With DFT (PBEsol), we obtain for a sheet of MoReS4 (+3% biaxial strain in its plane) a vacuum work function of 4.45 eV.

Calculations on CoAg7 (Fm-3m, #225) with rVV10 (remark: not the ground state) yield a N(E) within ~0.2 eV of E_F of 0.431 states/eV per atom, a spin polarisation in the vicinity of the Fermi level of -30.69 % and a largest single-site spin moment (m_max) of 1.858 Bohr magnetons.

With HSE06+D3, we obtain for C3H3N7O3 (P-1, #2) (+1.6% biaxial strain in (100), no Poisson relaxation) a computed minimum direct band gap of 4.479 eV, an orientationally averaged effective hole mass (harmonic average) of 4.655 m0, an energy relative to the unstrained structure of -0.207 meV/atom and an average of the two in-plane principal stresses (tension taken as positive) of 0.388 GPa.

Calculations on CaAgSe2 (P4/mmm) with TPSS yield an average volume per atom of 23.7 Å³/atom.